DFT results

[r2SCAN+rVV10] anti-K2NiF4-type Ca4Bi2O: computed electronic band gap = 1.15 eV
[r²SCAN] Sr2TiNbO6 (space group I4/m, no. 87): magnetic moment per atom = 0.00 μ_B/atom
[r²SCAN] CaTaO2N (space group Cmc21, no. 36): density = 7.40 g/cm^3, energy relative to competing phases = 64 meV per atom, cohesive energy = 6.71 eV/atom
[a learned potential, quasi-harmonic to first order, on a structure that the potential relaxed and DFT didn't] MgPd6BBi (space group P42/mmc, no. 131): orientationally averaged coefficient of linear thermal expansion α at 300 K from a machine-learned interatomic potential = 12.5 10⁻⁶/K, mean αL (ML potential, 300–1000 K) = 13.1 10⁻⁶/K, thermodynamic Grüneisen parameter at 300 K computed with a machine-learned interatomic potential = 2.22, thermal pressure coefficient at 300 K from a machine-learning potential = 5.61 MPa/K, linear thermal expansion coefficient along the a axis at 300 K from a machine-learning potential = 11.1 10⁻⁶/K, b-axis CTE at 300 K (ML potential) = 11.1 10⁻⁶/K
[r²SCAN] AcAlSiH (space group P3m1, no. 156): average volume per atom = 19.3 Å³/atom
[HSE] inverse spinel MgGa2O4 (space group Imma): computed direct gap Eg^dir = 4.55 eV, density = 5.35 g/cm^3, energy relative to competing phases = 6 meV per atom; vs observed: MgGa2O4 (spinel, Fd-3m): density 5.298 g/cm³ (X-ray density)
[PBEsol, Reuss's bound at 300 K] NaHoIn6 (space group Fm-3m): BR (300 K, PBEsol) = 45 GPa
[r²SCAN] Li3MgPd2Si2 (space group R3m, no. 160): minimum plasma energy over polarizations = 6.89 eV, solar absorption efficiency of a flat surface = 24 %, Q_LSP (−ε′/ε″) at 633 nm = 4.26, 633 nm reflectivity = 87 %, luminous transmittance in daylight (10 nm film) = 78 %